Pd vacancy on the Si-terminated (011) surface of MnP-type PdSi, ideal cut, lowest-energy termination by r2SCAN + transition-state theory with r2SCAN vibrations (remark: this method missed its lab check on pure metals' adatoms; its lowest form is Si vacancy plus Si on Pd's site; a lower path may exist; this ideal face wouldn't be stable in equilibrium) → log10 of the defect diffusivity along [100] in cm²/s at 300 °C -11.1, log10 of the surface mass-transport diffusivity δD (cm³/s) at 100 °C along [100], stoichiometric crystal -27.4, log10 of the surface mass-transport diffusivity δD (cm³/s) at 300 °C along [100], stoichiometric crystal -20.8, log10 of the surface mass-transport diffusivity δD (cm³/s) at 400 °C along [100], stoichiometric crystal -19.0
moly disilicide in I4/mmm, tetragonal, Mo vacancy (VMo) by PBEsol + transition-state theory with r2SCAN vibrations (remark: the same calculation in r2SCAN missed its lab check on diffusion in compounds; a lower path may exist; uses lower magnetic states in which it wasn't relaxed) → base-10 logarithm of the point-defect diffusivity (cm²/s) at 300 °C for migration within the basal plane -48.3